| crystal | space group | theory | density of states at the Fermi level [per eV per atom] |
|---|---|---|---|
| AuNbTi | No. 11 | DFT (r2SCAN) | 0.80 |